Calculated properties

H interstitial at the (103)[010] symmetric tilt GB in C11b WSi2, one segregated atom for every 1.00 nm² of boundary / r2SCAN (remark: not checked against measurements) / segregation energy at the most stable site, relative to an interstitial site in bulk WSi2 (negative = favourable): -0.08 eV